DFT results

| compound | symmetry | system | method | result | experimental value |
|---|---|---|---|---|---|
| AuCu2AsSe4 | P-42m | - | PBE+D4 | density of states within about 0.4 eV of the Fermi level 0.528 states/eV per atom | - |
| CsCl-type CaTl | Pm-3m | neutral Tl vacancy, 32-atom cell | DFT-PBE | density of states within about 0.4 eV of the Fermi level 0.562 states/eV per atom | - |
| AlVN2H | P-6m2, hexagonal | neutral vanadium vacancy, under +2% of biaxial strain in the (0001) plane (on the ordered crystal's own axes), 35-atom cell | DFT-PBEsol | density of states within about 0.4 eV of the Fermi level 0.224 states/eV per atom; net spin moment of the cell 0.000 μB; largest spin moment on one atom 0.000 μB | - |
| CoNiSi4 | Imma | neutral Si vacancy (next to 1 Co and 3 Ni), 24-atom cell | DFT-PBEsol | density of states within about 0.4 eV of the Fermi level 0.327 states/eV per atom | - |
| ZrWC | P3m1, trigonal | - | DFT-r2SCAN | density of states within about 0.4 eV of the Fermi level 0.443 states/eV per atom | - |
| Pd5TlAs | P4/mmm, tetragonal | - | DFT-PBEsol | density of states within about 0.4 eV of the Fermi level 0.223 states/eV per atom | - |
| NiTi2 | Fm-3m, cubic | - | revTPSS | density of states within about 0.4 eV of the Fermi level 1.545 states/eV per atom | - |
| NiS (nickel(II) sulfide) | P-3m1, trigonal | neutral nickel vacancy, 36-atom cell | DFT-PBEsol | density of states within about 0.4 eV of the Fermi level 0.753 states/eV per atom | - |
| Ti2Ag | I4/mmm, tetragonal | neutral titanium vacancy, 27-atom cell | DFT-PBE | density of states within about 0.4 eV of the Fermi level 0.860 states/eV per atom | - |
| Hf4Tl3 | P6/mmm, hexagonal | - | SCAN | density of states within about 0.4 eV of the Fermi level 0.334 states/eV per atom | - |
| ZrTiSi4 | P2/c | - | DFT-PBEsol | density of states within about 0.4 eV of the Fermi level 0.360 states/eV per atom | - |
| MnS2 (manganese disulfide) | Pa-3, cubic | - | WC | density of states within about 0.4 eV of the Fermi level 0.631 states/eV per atom; spin polarisation near the Fermi level -95.47 %; largest spin moment on one atom 1.153 μB | MnS2 (pyrite, Pa-3): ordered moment = 5 μB (for Mn) |